Simulation summary

Crystal & Symmetry & Method & Result \\
\hline
Sc$_{4}$CoNi$_{3}$ & P4/mmm, no. 123 & DFT-r2SCAN & resistivity–mean free path product along the worst axis 50.4 ×10⁻¹⁶ Ω m² \\
Sr3AgAl3 & C2/m & DFT-r2SCAN & plasma energy 2.60 eV; rms band velocity at the Fermi level 3.32 ×10⁵ m/s; ρλ 25.8 ×10⁻¹⁶ Ω m²; min. plasma freq. 1.85 eV; plasma frequency along the direction where it is highest 2.91 eV; resistivity scaling figure of merit ρλ for the best axis 20.8 ×10⁻¹⁶ Ω m² \\
Y6As3P2Se & C2/m & DFT-r2SCAN & ε$_{2}$ at 0.5 eV excluding the intraband (Drude) term 0.74; ε$_{2}$ at 0.75 eV excluding the intraband (Drude) term 0.23; ε$_{2}$ at 1 eV excluding the intraband (Drude) term 0.19; ε$_{2}$ at 1.25 eV excluding the intraband (Drude) term 0.24; ε$_{2}$ at 1.5 eV excluding the intraband (Drude) term 1.5; ε$_{2}$ at 2 eV excluding the intraband (Drude) term 7.2 \\
Sc$_{2}$Nb$_{3}$Ge$_{3}$ & Amm2, no. 38 & DFT-r2SCAN & C$_{abs}$/V of a small sphere in water (400–700 nm) 14 μm²/μm³; C$_{abs}$/V of a small sphere in water (700–1350 nm) 4.6 μm²/μm³ \\
Sr$_{2}$Fe$_{2}$Ge$_{2}$N & C2/m, no. 12 & DFT-r2SCAN & largest local spin moment inside an integration sphere 2.49 μ_B \\
Gd$_{2}$NBr$_{3}$ & P$\bar{1}$, no. 2 & r2SCAN+rVV10 & elastic tensor component C$_{24}$ 5.0 GPa; elastic tensor component C$_{25}$ -3.0 GPa; elastic tensor component C$_{26}$ 0.0 GPa; elastic tensor component C$_{34}$ -11.8 GPa; elastic tensor component C$_{35}$ 13.5 GPa; elastic tensor component C$_{36}$ -8.3 GPa \\
Cu$_{5}$Te$_{2}$S$_{2}$ & C2/m, no. 12 & DFT-r2SCAN & formation enthalpy -0.15 eV/atom \\
ZnGaSn & F$\bar{4}$3m, no. 216 & DFT-r2SCAN & colour parameter L* 94; CIE 1976 a* coordinate -1; CIE 1976 b* coordinate 2; C*$_{ab}$ 2 \\